First-principles data

Fe2 Mn1 in Immm by MEAM (force field) (remark: not the ground state; without LO-TO splitting) -> highest optical phonon frequency at Γ 225 cm^-1
Zr2PtPd3Si4 in P-4m2 by DFT-PBEsol (remark: without LO-TO splitting) -> highest optical phonon frequency at Γ 441 cm^-1
Ag4 Ba3 La1 in R-3m by PET-OMAD-S (machine-learned potential) (remark: without LO-TO splitting) -> highest optical phonon frequency at Γ 96 cm^-1
Hg1 Se4 Te1 Zn4 in R3m by MACE-MPA-0+D3(BJ) (machine-learned potential) (remark: without LO-TO splitting) -> highest optical phonon frequency at Γ 230 cm^-1
Cr4 Fe2 Ni3 Pt1 in P4mm by MACE-MPA-0 (machine-learned potential) (remark: without LO-TO splitting) -> highest optical phonon frequency at Γ 242 cm^-1
VFe2Al in Fm-3m, +1% biaxial strain in the (001) plane by DFT-PBEsol (remark: without LO-TO splitting) -> highest optical phonon frequency at Γ 387 cm^-1
In2 O6 Pb3 in I4/mmm by SevenNet-0 (machine-learned potential) (remark: without LO-TO splitting) -> highest optical phonon frequency at Γ 550 cm^-1
As5 Ga6 In1 Sb2 in Imm2 by PET-MAD-S 1.6 (machine-learned potential) (remark: without LO-TO splitting) -> highest optical phonon frequency at Γ 265 cm^-1
C2 Cr3 Hf4 N5 in R3m by SevenNet-0 (machine-learned potential) (remark: without LO-TO splitting) -> highest optical phonon frequency at Γ 634 cm^-1
Mo8 Ta1 W2 in C2/m by SevenNet-l3i5 (machine-learned potential) (remark: without LO-TO splitting) -> highest optical phonon frequency at Γ 219 cm^-1
Ir1 Ni1 Pt1 Si3 in Pmm2 by DFT-PBEsol (remark: without LO-TO splitting) -> highest optical phonon frequency at Γ 445 cm^-1
Cd1 Mg1 S2 in P3m1 by DFT (LDA) (remark: without LO-TO splitting) -> highest optical phonon frequency at Γ 348 cm^-1
Cu1 Fe1 Ti3 in Fmmm by EAM (force field) (remark: without LO-TO splitting) -> highest optical phonon frequency at Γ 329 cm^-1
BaTi2SnO6 in P4/mmm by SevenNet-0 (machine-learned potential) (remark: without LO-TO splitting) -> highest optical phonon frequency at Γ 641 cm^-1
Ta2WSiC4 in P3m1 by PET-OMAD-S (machine-learned potential) (remark: without LO-TO splitting) -> highest optical phonon frequency at Γ 734 cm^-1
Bi1 H1 Sr1 Zn1 in P3m1 by PET-OMat-S (machine-learned potential) (remark: without LO-TO splitting) -> highest optical phonon frequency at Γ 1205 cm^-1